compound & space group & case & theory & near-Fermi-level density of states (DOS, window half-width ≈ 0.4 eV) [states/eV per atom] \\
\hline
Sr3Rh8B6 (strontium rhodium boride) & No. 69 & gallium dopant on a boron site (GaB) (5-fold site), 1-in-12 replacement & DFT-HSE06 & 0.212 \\